Calculated properties

With rSCAN, we obtain for ZrWSn2S4 (P-6m2) (+2.25% biaxial strain in the (0001) plane) a density of states within about 0.2 eV of the Fermi energy of 0.379 states/eV per atom.
With DFT-PBEsol, we obtain for Sn2AlBiO6 (Fm-3m) a density of states within about 0.2 eV of the Fermi energy of 0.034 states/eV per atom.